DFT results

With r2SCAN+rVV10, we obtain for a vacuum-separated ZrO2 (001) slab containing 12 cation planes and constructed from the non-centrosymmetric orthorhombic structure (space group Pca2_1) (polar axis c, 1×2 cell, with 1 × (O²⁻ added on the positive face and O²⁻ taken off on the negative face) per 53 Å² cell) (remark: not checked against measurements) a mean metal–ligand bond distance ⟨d⟩ in metal layer 1 numbered from the positive polar face of 2.046 Å, a mean metal–ligand bond distance ⟨d⟩ in metal layer 2 numbered from the positive polar face of 2.142 Å, a mean metal–ligand bond distance ⟨d⟩ in metal layer 3 numbered from the positive polar face of 2.156 Å, a mean metal–ligand bond distance ⟨d⟩ in metal layer 4 numbered from the positive polar face of 2.149 Å, a mean metal–ligand bond distance ⟨d⟩ in metal layer 5 numbered from the positive polar face of 2.149 Å and a mean metal–ligand bond distance ⟨d⟩ in metal layer 6 numbered from the positive polar face of 2.149 Å.

Calculations on a vacuum-separated HfO2 (111) slab containing 3 cation planes and constructed from the non-centrosymmetric orthorhombic structure (space group Pca2_1) (polar axis c, with 1 × (OH⁻ added on the positive face and H⁺ added on the negative face) per 45 Å² cell) with r2SCAN+rVV10 (remark: not checked against measurements) yield a mean metal–ligand bond distance ⟨d⟩ in metal layer 1 numbered from the positive polar face of 2.135 Å, a mean metal–ligand bond distance ⟨d⟩ in metal layer 2 numbered from the positive polar face of 2.130 Å and a mean metal–ligand bond distance ⟨d⟩ in metal layer 3 numbered from the positive polar face of 2.111 Å.

Calculations on an unsupported 6-cation-layer Hf0.5Zr0.5O2 (010) slab cleaved from the monoclinic P21/c phase (Hf and Zr in alternate planes, with 2 HF taken up on each face per 27 Å² cell) with r2SCAN+rVV10 (remark: not checked against measurements) yield an average nearest-neighbour bond length in cation plane 1 counted inwards from the surface (mean of upper and lower faces) of 2.109 Å, an average nearest-neighbour bond length in cation plane 2 counted inwards from the surface (mean of upper and lower faces) of 2.136 Å and an average nearest-neighbour bond length in cation plane 3 counted inwards from the surface (mean of upper and lower faces) of 2.134 Å.